Simulation summary

1. amorphous Si3N4 with 4.3 NH2 and 4.3 NH per nm², reaction [CH3O3S]* + Ru(EtCp)2 → EtCp* + [CH3O3S]Ru(EtCp) (Ru(EtCp)2 = bis(ethylcyclopentadienyl)ruthenium) at a full inhibitor layer of methanesulfonic acid (bound by MeSO3H + NH2* → CH3SO3* + NH3; 3.4 per nm²), less one molecule per cell,, 1.16 nm² cell, gas at 10 Pa: transition-state theory on rev-vdW-DF2//r2SCAN+rVV10 (remark: not checked against measurements; from a constrained structure, not a true saddle; its edge-sharing tetrahedra may be unusually reactive; one patch of a glass that a learned potential made; the final products' energy is unknown; the slab has a lower form; with estimated vibrations) log10 of the net rate per site in s⁻¹, ignoring competing reactions (150 °C) -54.5, log10 of the net rate per site in s⁻¹, ignoring competing reactions (250 °C) -44.4, log10 of the net rate per site in s⁻¹, ignoring competing reactions (350 °C) -37.5
2. model SiOCH: methylated a-SiO<sub>2</sub>, 2.8 Si-CH<sub>3</sub> nm⁻², 1.4 OH nm⁻², reaction C-H* + RuO4 → C-(RuO4·H)* at a full inhibitor layer of (dimethylamino)trimethylsilane (bound by SiMe3(NMe2) + H* → SiC3H9* + C2H7N; 0.7 per nm²), supercell area 1.45 nm², p<sub>gas</sub> = 10 Pa: transition-state theory on rev-vdW-DF2//r2SCAN+rVV10 (remark: not checked against measurements; one patch of a glass that a learned potential made; the product can fall back, so it assumes a further step that takes 1 s; the slab may have a lower form; with estimated vibrations) log10 of the net rate per site in s⁻¹, ignoring competing reactions (150 °C) -9.2, log10 of the net rate per site in s⁻¹, ignoring competing reactions (250 °C) -8.4, log10 of the net rate per site in s⁻¹, ignoring competing reactions (350 °C) -9.1
3. clean W(110), reaction Hf(NMe2)4 → Hf(NMe2)3* + NMe2* (Hf(NMe2)4 = tetrakis(dimethylamido)hafnium) at a full inhibitor layer of hexanethiol (bound by HexSH → C6H13S* + ½ H2; 6.1 per nm²), supercell area 1.48 nm², p<sub>gas</sub> = 10 Pa: transition-state theory on optB88-vdW//r2SCAN+rVV10 (remark: not checked against measurements; from a constrained structure, not a true saddle; the final products' energy is unknown; the inhibitors move aside, over an unknown barrier; with estimated vibrations) log10 of the net rate per site in s⁻¹, ignoring competing reactions (150 °C) -157.3, log10 of the net rate per site in s⁻¹, ignoring competing reactions (250 °C) -128.6, log10 of the net rate per site in s⁻¹, ignoring competing reactions (350 °C) -109.1
4. amorphous HfO2 with 6.7 OH per nm², reaction O-H* + HfCp(NMe2)3 → O-Hf(C5H5)(NMe2)2* + HNMe2 (HfCp(NMe2)3 = (cyclopentadienyl)tris(dimethylamido)hafnium) at a full inhibitor layer of butanethiol (bound by BuSH + OH* → C4H9S* + H2O; 3.3 per nm²), less one molecule per cell,, 1.19 nm² cell, gas at 10 Pa: transition-state theory on r2SCAN+rVV10 (remark: not checked against measurements; an unconfirmed saddle; one patch of a glass that a learned potential made; the separated products may be too high; with estimated vibrations) log10 of the net rate per site in s⁻¹, ignoring competing reactions (150 °C) 3.5, log10 of the net rate per site in s⁻¹, ignoring competing reactions (250 °C) 1.5, log10 of the net rate per site in s⁻¹, ignoring competing reactions (350 °C) 0.1
5. amorphous Al2O3 with 7.2 OH per nm², carrying the product of O-H* + RuO4 → O-RuO3(OH)*, reaction RuO3(OH)* + H2 → (RuO3(OH)·H2)* (with its H-H bond parted), supercell area 1.11 nm², p<sub>gas</sub> = 10 Pa: transition-state theory on HSE06-D3(BJ)//r2SCAN+rVV10 (remark: not checked against measurements; its electronic state is in doubt; one patch of a glass that a learned potential made; the slab has a lower form) log10 of the net rate per site in s⁻¹, ignoring competing reactions (150 °C) 2.3, log10 of the net rate per site in s⁻¹, ignoring competing reactions (250 °C) 2.5, log10 of the net rate per site in s⁻¹, ignoring competing reactions (350 °C) 2.6, log10 of the net rate per site in s⁻¹, ignoring competing reactions (450 °C) 2.6
6. clean Ru(0001), reaction Ru(chd)(CO)3 → Ru(chd)(CO)2* + CO* (Ru(chd)(CO)3 = tricarbonyl(1,3-cyclohexadiene)ruthenium) at a full inhibitor layer of aniline (bound by aniline → C6H6N* + ½ H2; 1.9 per nm²), less one molecule per cell,, supercell area 1.57 nm², p<sub>gas</sub> = 10 Pa: transition-state theory on rev-vdW-DF2//r2SCAN+rVV10 (remark: not checked against measurements; with estimated vibrations) log10 of the net rate per site in s⁻¹, ignoring competing reactions (150 °C) 4.2, log10 of the net rate per site in s⁻¹, ignoring competing reactions (250 °C) 4.1, log10 of the net rate per site in s⁻¹, ignoring competing reactions (350 °C) 4.0
7. clean Cu(111), reaction Ru(tmm)(CO)3 → Ru(CO)3* + tmm* (Ru(tmm)(CO)3 = tricarbonyl(trimethylenemethane)ruthenium) at a full inhibitor layer of 1-hexyne (bound by BuCCH → C6H9* + ½ H2; 6.1 per nm²), supercell area 1.48 nm², p<sub>gas</sub> = 10 Pa: transition-state theory on rev-vdW-DF2//r2SCAN+rVV10 (remark: not checked against measurements; from a constrained structure, not a true saddle; the final products' energy is unknown; the inhibitors move aside, over an unknown barrier; with estimated vibrations) log10 of the net rate per site in s⁻¹, ignoring competing reactions (150 °C) -52.7, log10 of the net rate per site in s⁻¹, ignoring competing reactions (250 °C) -42.7, log10 of the net rate per site in s⁻¹, ignoring competing reactions (350 °C) -35.9